C2SiTi [P3m1, No. 156] by PBE -> c33 327.2 GPa, c44 45.24 GPa, VRH Poisson's ratio 0.313, longitudinal wave speed cL in a polycrystal 8.989 km s⁻¹, transverse wave speed cT in a polycrystalline solid 4.694 km s⁻¹, ΘD (elastic) 686.0 K
NiPtSi2 [Pmn21, No. 31] by PBE -> mean atomic volume 13.9 A^3/atom
(1 1 0) AlFe3 surface [Fm-3m, No. 225], film 8.1 angstroms in thickness by PBE -> electron work function 4.70 eV
FeW7Ni2 [Amm2] by PET-OMat-S (machine-learned potential) -> formation energy from the elements 0.12 eV/atom
CaO3Zr [P3m1, No. 156], lutetium at the zirconium position (Lu_Zr), +2% biaxial strain in the (0001) plane (indexed on the ordered cell), 1 in 6 by LDA -> substitution energy E_sub 2.29 eV
Bi2Sb4Se2Te7 [P1], Ge substituting for Bi (next to 2 Se and 4 Te), 1 in 4 by rev-vdW-DF2 (remark: doubtful: it includes the strain energy of another functional's geometry) -> substitution energy E_sub 0.58 eV
CdLaLiP2 [Pmmm, No. 47] by PBEsol -> incompressibility 70 GPa
As4PSb3 [R3m, No. 160] by PBEsol -> formation energy from the elements 0.04 eV/atom
O2Si, (110) film, ~12 Å thick by LDA -> E_vac − E_CBM 4.24 eV
SSeSi [I212121, No. 24] by PBE -> incompressibility 22 GPa
Hf4PtS8Se2 [Cm], sheet, 2 layers by PBE+D3(BJ) -> cleavage energy Ecl 0.45 J/m²
(1 0 0) polar orthorhombic O2Zr surface, film 5.3 angstroms in thickness by HSE06@PBE -> calculated energy gap 5.65 eV [experiment: bulk O2Zr (phase not stated): band gap = 5.8 eV]
CoNiPt2Si4 [Pm, No. 6] by r2SCAN -> unit-cell parameter a 5.334 Å, unit-cell parameter b 3.402 Å, unit-cell parameter c 5.865 Å
LuNi2B2C [I4/mmm], (100) surface, 6.9 Å film by PBE -> electron work function 4.28 eV
As3Ca2Mg4N [Cm, No. 8] by PBE -> longitudinal wave speed cL in a polycrystal 5.237 km s⁻¹, transverse wave speed cT in a polycrystalline solid 3.071 km s⁻¹, ΘD (elastic) 364.8 K
PtS2, neutral sulfur-on-platinum antisite defect (S_Pt) in a sheet, 36-site supercell by revPBE -> E_vac − E_CBM 4.60 eV
W3Re [R-3m], (0001) surface, 4.5 Å film by EAM (force field) -> surface energy per unit area 3.11 J/m²
MoS3SeW [P3m1, No. 156] by PBE0 -> calculated largest energy gap near the Fermi level 1.958 eV, calculated E_LUMO − E_HOMO 1.958 eV
(1 1 0) CdPb3Rh2 surface [Fmm2, No. 42], film 10.0 angstroms in thickness by PBEsol -> electron work function 4.12 eV
(1 0 0) Al2As3Ga3P2 surface [Imm2, No. 44], film 6.0 angstroms in thickness by LDA -> VBM depth below vacuum 5.44 eV
NiRu2Si6 [Immm, No. 71] by r2SCAN -> formation energy from the elements -0.38 eV/atom
cristobalite-type AsBO4, neutral boron-on-arsenic antisite defect (B_As), 30 atoms per supercell, pure elements as reference by PBE+D3(BJ) (remark: doubtful: it includes the strain energy of another functional's geometry) -> formation energy E_f 0.56 eV
Cu2As [P4/nmm], (100) surface, 3.8 Å film by r2SCAN -> electron work function 5.05 eV
LaMn2Si2 [I4/mmm], As substituting for Si, 1 in 10 by PBE -> unit-cell parameter a 4.004 Å, unit-cell parameter c 10.71 Å, mean dopant–neighbour distance over the 4 closest atoms 2.421 Å, volume change per atom 0.338 %